r2SCAN meta-GGA run on RbKLi₂Se₂ (space group P4mm), ε_biax = +1.5% in the (110) plane (remark: without LO-TO splitting) finished: highest-frequency Γ mode without LO–TO splitting = 360 cm⁻¹
SevenNet-l3i5+D3(BJ) (machine-learned potential) run on SP₂O₆F₂ (space group P3̄) finished: formation energy per atom = -1.62 eV/atom
PET-MAD-S 1.6 (machine-learned potential) run on Ti₂MoPd (space group P4/mmm) finished: shear modulus (VRH average) = 54.58 GPa, VRH-averaged elastic modulus E = 146.8 GPa, C11 = 227.9 GPa, C12 = 134.2 GPa, C13 = 108.0 GPa, C33 = 258.8 GPa
HSE06 hybrid DFT run on SnO (tin monoxide) (space group Pmn2₁), +3.6% [100]/[001] shear strain finished: computed E_gap = 2.08 eV [experimental value: unstrained SnO (P4/nmm): band gap = 0.7 eV (indirect, approximate)]
r2SCAN meta-GGA run on ordered Ge₀.₃₇₅Sn₀.₆₂₅ (space group R3m) finished: electronic density of states near the Fermi level (within about 0.2 eV) = 0.112 states/eV per atom
DFT (PBEsol) run on K4Ba4As3P (space group P-43m) finished: bulk modulus B_0 = 25 GPa
PET-OMAD-S (machine-learned potential) run on Hg2Zn3S4Se (space group R3m) finished: C44 = 20.12 GPa, Poisson's ratio (Hill) = 0.340, longitudinal wave speed c_L in a polycrystal = 3.977 km/s, S-wave velocity of the polycrystalline material = 1.957 km/s, θ_D from the mean sound velocity = 232.9 K
r2SCAN meta-GGA run on rocksalt magnesium selenide (space group Fm3̄m), ε_biax = +4.5% in the (110) plane finished: density = 3.932 g/cc, average nearest-neighbor distance = 2.767 angstrom, minimum first-shell distance around Mg = 2.767 angstrom, distance from Mg to its farthest first-shell neighbor = 2.855 angstrom, strain along the (110) plane normal = -2.045 % [experimental value: unstrained MgSe (rock salt, Fm-3m): density = 4.21 g/cm³]